{"formula": "conversion of surface-bound cyclo[C(CH₂CH₃)CH(O)CHCHCHCH] to cyclo[C(CH₂CH₂)CH(O)CHCHCHCH] by O adatoms, with OH* as co-product, on Ru(101̄5)", "xc": "harmonic transition-state theory on optB88-vdW//rev-vdW-DF2", "remark": "the same calculation in rev-vdW-DF2 missed its lab check on barriers", "log10 of the forward rate constant in s⁻¹ (200 °C, per site at unit coverages)": -4.5, "log10 of the forward rate constant in s⁻¹ (300 °C, per site at unit coverages)": -1.5, "log10 of the forward rate constant in s⁻¹ (400 °C, per site at unit coverages)": 0.6, "log10 of the backward rate constant in s⁻¹ (300 °C, per site at unit coverages)": -1.2}
{"formula": "COH(a) → OH(a) + C(a), NiSi₂(111), Si termination", "xc": "harmonic transition-state theory on RPBE//rev-vdW-DF2", "log10 of the forward rate constant in s⁻¹ (200 °C)": 5.2, "log10 of the forward rate constant in s⁻¹ (300 °C)": 6.6, "log10 of the forward rate constant in s⁻¹ (400 °C)": 7.5, "log10 of the backward rate constant in s⁻¹ (300 °C, per site at unit coverages)": -2.0}
{"formula": "dissociation of adsorbed CH₂N into adsorbed CH₂ and adsorbed N on the Si-terminated (021) surface of C49-TiSi₂ (indexed with a < c < b)", "xc": "harmonic transition-state theory on r²SCAN+rVV10//rev-vdW-DF2", "remark": "the same calculation in rev-vdW-DF2 missed its lab check on barriers", "log10 of the forward rate constant in s⁻¹ (200 °C)": 4.0, "log10 of the forward rate constant in s⁻¹ (300 °C)": 5.6, "log10 of the forward rate constant in s⁻¹ (400 °C)": 6.8, "log10 of the backward rate constant in s⁻¹ (300 °C, per site at unit coverages)": -1.5}
{"formula": "MoCl₅* + SiH₃* → MoCl₄* + SiH₃Cl* on Mo(110)", "xc": "harmonic transition-state theory on optB88-vdW//rev-vdW-DF2", "remark": "the same calculation in rev-vdW-DF2 missed its lab check on barriers; only an estimate, as no saddle converged; further bonds break past the saddle", "log10 of the forward rate constant in s⁻¹ (200 °C, per site at unit coverages)": 6.3, "log10 of the forward rate constant in s⁻¹ (300 °C, per site at unit coverages)": 7.3, "log10 of the forward rate constant in s⁻¹ (400 °C, per site at unit coverages)": 8.1, "log10 of the backward rate constant in s⁻¹ (300 °C, per site at unit coverages)": 3.7}
{"formula": "SiI₂OC(CH₃)(CHC(CH₃)(O))* → SiIOC(CH₃)(CHC(CH₃)(O))* + I* on Co/Si-terminated CoSi(100)", "xc": "harmonic transition-state theory on optB88-vdW//rev-vdW-DF2", "remark": "the same calculation in rev-vdW-DF2 missed its lab check on barriers; an adsorbate has partly split; only an estimate, as no saddle converged", "log10 of the forward rate constant in s⁻¹ (200 °C)": 11.2, "log10 of the forward rate constant in s⁻¹ (300 °C)": 11.4, "log10 of the forward rate constant in s⁻¹ (400 °C)": 11.5}
{"formula": "reaction Rh(acac)(CO)2* → Rh(acac)(CO)* + CO* on Rh(111) precovered with 3.8 NH per nm²", "case": "1.57 nm² cell, acac: acetylacetonate", "xc": "harmonic transition-state theory on optB88-vdW//rev-vdW-DF2", "remark": "the same calculation in rev-vdW-DF2 missed its lab check on clean surfaces' barriers; may be too fast, as any rise to the separated fragments isn't counted", "log10 of the forward rate constant in s⁻¹ (200 °C)": 9.0, "log10 of the forward rate constant in s⁻¹ (300 °C)": 9.7, "log10 of the forward rate constant in s⁻¹ (400 °C)": 10.2, "log10 of the reaction probability per collision from the gas (300 °C, if the layer doesn't block it)": 0.0}
{"formula": "splitting of chemisorbed CH₃CH₂CH₂CH₂ into adsorbed CH₃CH₂CH₂CH and a hydrogen adatom on Si-terminated CoSi₂(111)", "xc": "harmonic transition-state theory on rev-vdW-DF2", "remark": "this method missed its lab check on barriers", "log10 of the forward rate constant in s⁻¹ (200 °C)": 7.5, "log10 of the forward rate constant in s⁻¹ (300 °C)": 8.4, "log10 of the forward rate constant in s⁻¹ (400 °C)": 9.0, "log10 of the backward rate constant in s⁻¹ (300 °C, per site at unit coverages)": 9.8}
{"formula": "elementary step C₂H₄* + * → CH₂CH* + H* on Ir(111)", "xc": "harmonic transition-state theory on RPBE//rev-vdW-DF2", "log10 of the forward rate constant in s⁻¹ (200 °C)": 9.7, "log10 of the forward rate constant in s⁻¹ (300 °C)": 10.2, "log10 of the forward rate constant in s⁻¹ (400 °C)": 10.5, "log10 of the backward rate constant in s⁻¹ (300 °C, per site at unit coverages)": 8.8, "log10 of the reaction probability per collision from the gas (300 °C)": -1.8}
{"formula": "surface reaction cyclo[C(CH)CHCHCHCH](ads) → CHCHCHCHCCH(ads) on PtSi(011) with Si termination (b < a < c setting)", "xc": "harmonic transition-state theory on RPBE//rev-vdW-DF2", "log10 of the forward rate constant in s⁻¹ (200 °C)": -3.7, "log10 of the forward rate constant in s⁻¹ (300 °C)": -0.5, "log10 of the forward rate constant in s⁻¹ (400 °C)": 1.6, "log10 of the backward rate constant in s⁻¹ (300 °C)": 1.8}
{"formula": "MoOCl(ads) → MoCl(ads) + O(ads) on Si-terminated tetragonal MoSi₂(112)", "xc": "harmonic transition-state theory on rev-vdW-DF2", "remark": "this method missed its lab check on barriers", "log10 of the forward rate constant in s⁻¹ (200 °C)": 2.2, "log10 of the forward rate constant in s⁻¹ (300 °C)": 4.1, "log10 of the forward rate constant in s⁻¹ (400 °C)": 5.4, "log10 of the backward rate constant in s⁻¹ (300 °C, per site at unit coverages)": 3.5}
{"formula": "splitting of chemisorbed Ta(CH₃)₃Cl₂ into adsorbed Ta(CH₃)₃Cl and a chlorine adatom on Si-terminated TaSi₂(101̄2)", "xc": "harmonic transition-state theory on r²SCAN+rVV10//rev-vdW-DF2", "remark": "the same calculation in rev-vdW-DF2 missed its lab check on barriers", "log10 of the forward rate constant in s⁻¹ (200 °C)": 10.5, "log10 of the forward rate constant in s⁻¹ (300 °C)": 11.0, "log10 of the forward rate constant in s⁻¹ (400 °C)": 11.3, "log10 of the backward rate constant in s⁻¹ (300 °C, per site at unit coverages)": 6.5, "log10 of the reaction probability per collision from the gas (300 °C)": -0.4}
{"formula": "reaction Ti(CH3CH(CH3)OH)(CH3CH(CH3)O)2(NH2)* → Ti(CH3CH(CH3)O)2(NH2)* + CH3CH(CH3)OH* on N/Ti-terminated TiN(100)", "xc": "harmonic transition-state theory on optB88-vdW//rev-vdW-DF2", "remark": "the same calculation in rev-vdW-DF2 missed its lab check on barriers", "log10 of the forward rate constant in s⁻¹ (200 °C)": 7.9, "log10 of the forward rate constant in s⁻¹ (300 °C)": 8.9, "log10 of the forward rate constant in s⁻¹ (400 °C)": 9.6, "log10 of the backward rate constant in s⁻¹ (300 °C, per site at unit coverages)": 11.4}